## bare W(100) surface, one impact of a neutral 8 eV He atom, normal incidence, impact parameters 1.29 Å and 1.64 Å to two topmost W atoms, T = 0 K, at maximum force on the projectile
r2SCAN molecular dynamics results
remark: one trajectory, not a mean
force on the projectile: 12.7 eV/Å
distance from the projectile to the nearest W atom: 1.46 Å
depth of the projectile (below the host's highest atom, negative above it): -0.74 Å
kinetic energy of the projectile: 3.60 eV

## interfacial In in the Mo(110)/Ti-TiN(111) coincidence interface (Ti-terminated TiN), one impurity atom per 0.98 nm², near-coincidence match of 14:13 surface cells, in-plane rotation 0.8°, misfit accommodated by straining TiN 0.2% and -2.7%
PBEsol results
remark: the same calculation in r2SCAN missed its lab check; an idealized interface, with no sites tried inside the TiN
Rice-Wang change in the work of separation per solute atom (negative if embrittling) (solute on the TiN fracture surface): -0.87 eV

## one N atom on free-standing monolayer h-BN with a divacancy
RPBE-D3(0) on r2SCAN+rVV10 geometries results
remark: barely checked against measurements
binding energy (at its deepest site, against the free atom, positive if bound): 5.95 eV
energy relative to ½ N2 (at its deepest site): -0.92 eV
energy relative to an adatom on the pristine sheet (at its deepest site): -5.54 eV

## O vacancy in the near-interface region of amorphous Al2O3 on a single MoS2 layer, interface 2, depth 2.6 Å into a-Al2O3, 3 aluminum neighbors
TASK results
remark: one site in one model; a nearby site is lower; a lower state of another sort isn't counted; not converged with the cell's size; a lower structure may be missing; the same calculation in HSE06 missed its lab check
transition level above valence band of monolayer MoS2 (+2/+1): 1.71 eV

## amorphous InGaZnO4 slab bearing 6.9 OH per square nanometer of surface, band of the Si-O stretch of O bonded to Ga and Si (mixed with the Si-O stretch of OH bonded to Si; one mode per cell) at the reacting site after the step O-Si(SiCl3)Cl2* + H2O → O-Si(SiCl3)Cl(OH)* + HCl (earlier: Si2Cl6 binds at O-H and loses Cl as HCl; SiCl3 = trichlorosilyl), simulation cell of 1.2 nm²
rev-vdW-DF2 results
remark: such values missed their lab check in r2SCAN+rVV10; one small patch, and a learned potential made the glass; the product may have lower forms
harmonic wavenumber: 1011 cm-1

## InN (10-10) surface, otherwise clean, reaction In(CH3)2* + H* → InCH3* + CH4(g) (elimination from an adsorbed fragment; the group's CH3 leaves with the other site's H) at two bonded surface atoms (In-H and N-In(CH3)2), surface supercell of 1.61 nm²
rev-vdW-DF2//r2SCAN+rVV10 results
remark: not checked against measurements; the surface rearranged as it relaxed
desorption energy of the gaseous product: 0.19 eV

## hafnium (space group P63/mmc), V solute
PBEsol on r2SCAN geometries results
remark: the same calculation in r2SCAN missed its lab check on differences between solutes
equilibrium activation energy of diffusion by vacancies, from its most stable site: 3.07 eV

## decomposition of Al(CH3)ClF* to AlClF* + CH3* on D0₂₃-structured (I4/mmm) ZrAl3(110) with Al termination
RPBE//rev-vdW-DF2 results
activation barrier from the adsorbed reactant: 0.38 eV
energy of the transition state relative to the gas-phase reactant: -0.89 eV

## P21/c ZrO2 co-doped with 3.12% La on the cation sublattice and 1.56% H on the anion sublattice, stress-free, Zr31LaO63H SQS supercell, one configuration
r2SCAN+rVV10 results
remark: not checked against measurements
mean optical permittivity: 4.90

## a-In-Ga-O (cation ratio In:Ga = 1:1), O atom (bonded to 1 In and 2 Ga; 2.86 Å from the defect) at interstitial H (charge +1; as a hydroxyl; nearest metals Ga at 2.5 Å, In at 2.6 Å, In at 2.9 Å, Ga at 3.1 Å and Ga at 3.2 Å)
r2SCAN results
remark: not checked against measurements; a learned potential made the glass; without the cell's charged background, about 0.2 eV higher per unit of positive charge; with the core hole its sign may differ
initial-state O 1s binding-energy shift (relative to its element's mean in the defect-free film): -0.45 eV
initial-state O 1s binding-energy shift (relative to the same atom without the defect): 0.01 eV

## pristine Cu(111), N atom (bonded to 2 C and Sn; one of 2 alike) of intact adsorbed Sn(NMe2)4, surface concentration Γ = 0.67 nm⁻²
r2SCAN ΔSCF on r2SCAN+rVV10 geometries results
remark: not checked against measurements; partly dissociated, with a bond stretched by over 18%; at best metastable, as a reacted form is lower
core-level N 1s binding-energy shift (relative to N bonded to 2 C and Sn in gaseous Sn(NMe2)4, after adding the adsorbate-free surface's work function): -1.32 eV
initial-state part of the N 1s shift (relative to N bonded to 2 C and Sn in gaseous Sn(NMe2)4, after adding the adsorbate-free surface's work function): 0.58 eV
final-state (screening) part of the N 1s shift (relative to N bonded to 2 C and Sn in gaseous Sn(NMe2)4, after adding the adsorbate-free surface's work function): -1.90 eV

## polar orthorhombic ZrO2 (space group Pca2_1) with 6.25% of the cations replaced by Sc and 3.12% by Mo, fully relaxed at zero stress, one Zr29Sc2MoO64 special quasirandom structure, uniform switching path that exchanges the polar and spacer layers
LDA results
remark: not checked against measurements
energy of the reversed state relative to the start, with the dopants left in place: 1.2 meV per formula unit
spontaneous polarization (half the charge switched along c): 56.3 μC/cm²

## aqueous species Cr(C2H3O2)(OH)(H2O)4⁺, octahedral, quartet, ligand bound by 1 carboxyl O; ligand, in any protonation state: acetate
ωB97M-V/SMD//B3LYP-D4 with no outer waters results
Wiberg bond order from Cr to the ligand's carboxyl O: 0.45
Wiberg bond order from Cr to hydroxide: 0.68
lowest Wiberg bond order from Cr to water: 0.24
highest Wiberg bond order from Cr to water: 0.35

## the gas-phase protolysis Al(CH3O)(CH3)Cl + CH3OH → Al(CH3O)2Cl + CH4
ωB97X-D3(BJ) results
Al-C distance (reacting bond in the first reactant): 1.93 Å
Al-C Mayer bond order (reacting bond in the first reactant): 1.13
Hirshfeld charge on the Al in the first reactant: 0.61 e
H-O distance (reacting bond in the second reactant): 0.96 Å
H-O Mayer bond order (reacting bond in the second reactant): 0.98

## gallium arsenide (space group F-43m), Bi_As at the As core of the vacancy-type Frank partial dislocation, Burgers vector b = 1/3⟨111⟩, dislocation line ∥ ⟨110⟩, stacking fault plane (111), most stable core found, defect spacing along the line 16.0 Å
r2SCAN results
remark: not checked against measurements
transition level above the bulk valence band (+2/0, at the core): 0.36 eV

## in-plane Hf diffusion at the Cu(111)/TiN(111) coincidence interface (Ti-terminated TiN), commensurate 4:3 interface supercell, rotated 30°, TiN strained -2.4%/-2.4%
PBEsol results
remark: the same calculation in r2SCAN missed its lab check; an idealized interface; may depend on the cell's width
activation energy in the easiest direction minus the bulk's: -0.42 eV
activation energy in the easiest direction minus the bulk's, plus the segregation energy: -0.46 eV

## 6L WSe2 with AbA-BcB-CaC-AbA-CaC-AbA stacking, stacking listed bottom to top, anions in uppercase
rev-vdW-DF2 results
remark: not checked against measurements
lattice constant (fixed at the lone layer's): 3.299 Å
electrostatic potential step (vacuum above minus below): -160.1 mV
out-of-plane 2D polarization (positive upward): -1.418 pC/m

## gallium nitride, iridium replacing gallium (Ir_Ga), charge 0, spin 1, about Cs symmetry, nucleus: N with 3 Ga at 1.92 to 1.93 Å and 1 Ir at 2.13 Å, 2.13 Å from the atom with the most spin
r2SCAN on HSE06 geometries results
quadrupole coupling eQVzz/h of ¹⁴N: 0.30 MHz
net spin on the atom (in its Voronoi cell): 0.204 electrons

## free-standing (011) slab of monoclinic (P21/c) Hf0.5Zr0.5O2 with 8 cation layers, alternating Hf and Zr planes, 1 × (2 N substituted for 3 O) per 38 Å² cell on each surface
r2SCAN+rVV10 results
remark: not checked against measurements
mean bond length in cation layer 1 (counted from the face with the higher vacuum level): 2.058 Å
mean bond length in cation layer 2 (counted from the face with the higher vacuum level): 2.141 Å
mean bond length in cation layer 3 (counted from the face with the higher vacuum level): 2.148 Å
mean bond length in cation layer 4 (counted from the face with the higher vacuum level): 2.131 Å
mean bond length in cation layer 5 (counted from the face with the higher vacuum level): 2.131 Å
mean bond length in cation layer 6 (counted from the face with the higher vacuum level): 2.146 Å

## near-interface In_Si in the HfO2/Si(001) system, top interface HfO2/Si(001), no. 1, 3.0 Å on the Si side
HSE06 results
remark: one site in one model; this method missed its lab check
transition level above valence band of Si (+1/0): 0.03 eV
transition level above valence band of Si (0/-1): 0.33 eV

## the reaction SiHCl3* → SiHCl2* + Cl* on Si-terminated tetragonal MoSi2(112) precovered with 1.8 C6H6 per nm², 1.65 nm² cell
r2SCAN+rVV10//rev-vdW-DF2 results
remark: the same calculation in rev-vdW-DF2 missed its lab check on clean surfaces' barriers; an adsorbed state may be short-lived; a lower path may have been missed; the saddle is mainly another motion than the bond's breaking
reverse activation barrier from the separately adsorbed products: 1.59 eV

## hydroxylated (-111) face of monoclinic-phase ZrO2 with bridge-bonded OH at an areal density of 4.5 nm⁻², band of the symmetric Hf-O stretch of O bonded to Hf and Zr (mixed with the Zr-O stretch of O bonded to Hf and Zr; antisymmetric Zr-O stretch of O bonded to Hf and three Zr; one mode per cell) at the reacting site after the step O-H* + O-HfCl3* → (O)2HfCl2* + HCl (earlier: HfCl4 binds at O-H and loses Cl as HCl), simulation cell of 1.3 nm²
PBEsol results
remark: not checked against measurements; the product may have lower forms; rough, from few k-points
infrared intensity (per cell, summed over both in-plane directions): 260 km/mol

## extra H atom at an interstitial site near the amorphous Al2O3/amorphous Si3N4 interface, host a-Si3N4, depth from interface 2: 2.3 Å, bonded neighbors: 1 N at q = +1, 1 Al and 1 Si at q = -1, Fermi level: VBM of a-Si3N4, reservoir: H2 molecules
HISS results
remark: one site in one model; its depth differs with its charge; not checked against measurements
formation energy (charge -1): 2.44 eV

## an O vacancy with added H near the interface of SiO2 on the polar faces of GaN, 5.8 Å into the amorphous SiO2 from interface 1, the Ga face, (0001), of GaN against SiO2
HSE06 results
remark: one site in one model
net spin moment (charge state +1): 0.00 μB
length of the H atom's shortest bond, to Si (charge state +1): 1.463 Å
intrinsic atomic orbital (IAO) charge of the H atom (charge state +1): -0.18 e

## Mo3Si(110) surface reaction MoF5* → MoF4* + F* (Si-terminated slab, 17.7 at./nm² of preadsorbed Si), A = 1.35 nm²
optB88-vdW//rev-vdW-DF2 results
remark: the same calculation in rev-vdW-DF2 missed its lab check on clean surfaces' barriers; the barrier may be too high, as the path starts above the reactants' lowest state; the surface itself rearranges; the search may have missed a lower arrangement of the layer; the barrier may be too low, as DFT didn't follow the whole path
energy of the transition state relative to the gas-phase reactant: -1.76 eV
energy of the transition state less that on the clean surface, both relative to the gas: 0.94 eV

## bare TiC(100) surface, ordered monolayer of the thiol C4H10S (R-SH → RS* + ½ H2, R = butyl), areal density 5.36 nm⁻², 1-molecule supercell
rev-vdW-DF2 results
remark: not checked against measurements
reaction energy per molecule (from the uncoated surface and the gas, negative if favourable): -0.96 eV
reaction energy per area (from the uncoated surface and the gas, negative if favourable): -5.1 eV/nm²
work function of the uncoated surface: 4.69 eV

## pristine Ir(111), C atom (bonded to 3 H and C; one of 4 alike) of intact adsorbed Zr(NEtMe)4, surface concentration Γ = 0.63 nm⁻²
r2SCAN ΔSCF on r2SCAN+rVV10 geometries results
remark: its lab check passed, but had no case like this; a charge-transfer final state, so the main line may lie higher
core-level C 1s binding energy (from the Fermi level, calibrated to one measured line): 284.58 eV

## a-Ga-Zn-O (cation ratio Ga:Zn = 5:1), O atom (bonded to 2 Ga; to 3 Ga without the defect; 2.43 Å from the defect) at an O vacancy (charge 0; the missing O was bonded to 3 Ga; nearest metals Ga at 1.5 Å, Ga at 1.5 Å, Ga at 2.4 Å, Ga at 2.9 Å and Ga at 3.3 Å)
r2SCAN results
remark: not checked against measurements; a learned potential made the glass; with the core hole its sign may differ
initial-state O 1s binding-energy shift (relative to its element's mean in the defect-free film): -0.32 eV
initial-state O 1s binding-energy shift (relative to the same atom without the defect): 0.20 eV

## an In dangling bond (backed by two As and one O) near the interface of HfO2 on In-terminated InAs(001), 0.3 Å into the InAs from interface 1, the upper cation-terminated (001) face of InAs against HfO2, total charge 0, reaction: In• + H2 → In-H + H
LC-ωPBE results
remark: one path at one site in one model; not checked against measurements
reaction energy from separated reactants to separated products: 1.64 eV

## hydroxylated monoclinic HfO2(001), with 7.6 bridging OH per nm², surface Hf atom (bonded to 6 O, and to Cl of the adsorbate; 1.1 Å below the adsorbate-free surface's top heavy atom) beside the adsorbed product of the step O-H* + Si2Cl6 → O-Si(SiCl3)Cl2* + HCl (SiCl3 = trichlorosilyl), coverage 0.95 per nm²
r2SCAN+rVV10 results
remark: the product may have lower forms
shortest bond length Hf-O: 1.98 Å
longest bond length Hf-O: 2.28 Å
bond length Hf-Cl (to the adsorbate): 2.68 Å

## Ru(0001) with 0.25 ML of O in hcp hollows, (2×2), band of the C-C stretch of CH bonded to two C and Ru (the 3rd highest in wavenumber of 3 such; 3 modes per cell) at the reacting site after the step RuCp2 → C10H9Ru* + H* (RuCp2 dissociates at a C-H bond of a ring), simulation cell of 1.0 nm²
PBEsol results
remark: such values missed their lab check in r2SCAN+rVV10; the product may have lower forms
harmonic wavenumber (intensity-weighted mean): 1095 cm-1

## cubic yttrium oxide, bismuth replacing yttrium (Bi_Y), on Y bonded to 6 O at 2.28 Å on average, magnetization 1 μB per cell at charge +1 and 0 μB per cell at charge 0
DD-r2SCAN results
remark: one charge is never the lowest (negative U); the host also self-traps holes; such values missed their lab check
emission width at 0 K (hole capture at charge 0): 0.56 eV